First-principles data

At the HSE06 on r2SCAN+rVV10 geometries level, a free-standing (100) film of 7 cation layers cut from monoclinic (P21/c) HfO2 (bare) (remark: not checked against measurements; the k-mesh can miss a band edge) shows an ionization energy (IE) on the side with the higher vacuum energy of 8.25 eV, an ionisation energy on the lower-vacuum-level side of 7.99 eV, an electron affinity of the surface with the higher vacuum level of 2.98 eV, an electron affinity (E_vac − EC), lower-E_vac surface of 2.72 eV and a theoretical energy gap (counting any surface states) of 5.27 eV.